Simulation summary

indium zinc oxide (amorphous, 1 In per 3 Zn), O atom (neighbours Zn at 1.99 Å (which has 3 O), Zn at 2.06 Å (4 O), In at 2.12 Å (5 O), In at 2.19 Å (6 O); 2.0 Å from the defect) at an O vacancy (charge 0; the missing O was bonded to 3 In and 1 Zn; nearest metals In at 1.8 Å, In at 2.0 Å, Zn at 2.5 Å, In at 2.7 Å and In at 3.5 Å)
functional: r²SCAN
remark: such values missed their lab check; a learned potential made the glass; it may ionize in a larger cell
¹⁷O quadrupolar coupling constant C_Q: -3.10 MHz
quadrupolar asymmetry parameter ηQ: 0.58

reaction Ni(iPr-dad)2* → Ni(CH3CH(CH3)NCHCHNC(CH3)CH3)(iPr-dad)* + H* on Al/Ni-terminated NiAl(110) precovered with 7.3 CH3 per nm², 1.64 nm² cell, iPr-dad: 1,4-diisopropyl-1,4-diazabutadiene
functional: r2SCAN+rVV10//rev-vdW-DF2
remark: the same calculation in rev-vdW-DF2 missed its lab check on clean surfaces' barriers; the barrier may be too high, as the path starts above the reactants' lowest state
activation energy (Ea) relative to the adsorbed reactant state: 1.01 eV
energy of the activated complex relative to the reactant in the gas phase: 0.22 eV
ΔETS relative to the clean surface (gas-phase reference for both): 1.17 eV

AlCl3 on Al-precovered (17.2 nm⁻²), Al-terminated Al3Ta(110), 1.4 nm² surface supercell
functional: rev-vdW-DF2
nearest-neighbor distance from adsorbate Al to surface Al: 2.75 Å
minimum adsorbate–surface Cl–Al distance: 2.40 Å
maximum Al-Cl bond length within the adsorbate: 2.33 Å

reaction chd* → cyclo[CH2CHCHCHCHCH]* + H* on Ru(0001) precovered with 1.3 dmpd per nm², 1.59 nm² cell, chd: 1,3-cyclohexadiene, dmpd: 2,4-dimethylpentadienyl
functional: harmonic transition-state theory on r2SCAN+rVV10//rev-vdW-DF2
remark: the same calculation in rev-vdW-DF2 missed its lab check on clean surfaces' barriers; any barrier to entering the layer is left out; may be too fast, as any rise to the separated fragments isn't counted
log10 of the probability of reaction per impinging gas molecule at 300 °C, provided the layer does not block it: 0.0

O4SiZr (space group I4_1/amd), complex formed by P substituting for Si and P substituting for Si, charge +1, spin 1/2, about Cs symmetry, nucleus: O with 1 Si at 1.61 Å and 2 Zr at 2.19 to 2.21 Å, 2.21 Å from the atom with the most spin, mean of 2 alike
functional: HSE
remark: this charge is never the stable one
¹⁷O isotropic hyperfine coupling constant: 5.87 MHz
A_dip(¹⁷O) (A∥ = A_iso + 2A_dip): -2.08 MHz
site spin magnetisation (Voronoi-cell integration): 0.042 electrons
local s-channel spin population (PAW-sphere projection): -0.001 electrons
Np↑ − Np↓ in the atom's PAW sphere: 0.003 electrons

a shorted capacitor of wurtzite Al0.67Sc0.33N (0001) between Mo(110) electrodes, 8 cation planes thick, ordered alloy with zigzag chains of the rarer cation, bcc Mo strained to fit the film, abrupt single-domain model, with Al in place of the metal of the electrode's first plane at its top interface, polarized away from the top interface
functional: TASK on r2SCAN+rVV10 geometries
remark: the same calculation in HSE06 missed its lab check; an electrode reconstructed
n-type Schottky barrier with polarisation pointing away from the interface: 1.05 eV
n-type Schottky barrier with polarisation pointing towards the interface: 1.82 eV
p-type Schottky barrier with polarisation pointing away from the interface: 3.01 eV
φBp at the interface where P points from the film into the electrode: 2.23 eV

β-N4Si3 (space group P6_3/m), Sc substituting for Si, charge 0, spin 1/2, about Cs symmetry, nucleus: Si with 4 N at 1.71 to 1.74 Å, 1.74 Å from the atom with the most spin, the higher in isotropic coupling's size of 2 such
functional: HSE
remark: the isotropic part lacks core polarization
isotropic hyperfine constant a(²⁹Si): 25.7 MHz
anisotropic HF interaction constant b for ²⁹Si (defined by A∥ = a + 2b): -0.23 MHz

vacancy-compensated Nd-doped ZrO2 in the antipolar Pbca structure, 6.25% Nd on cation sites, 1.56% V_O on O sites, coherent with the (111) plane of the polar phase at 0% biaxial strain, in its own most stable orientation, one SQS supercell (Zr30Nd2O63)
functional: GGA-PBEsol
remark: not checked against measurements
relative energy with respect to the ferroelectric Pca2_1 film: -5.3 meV per formula unit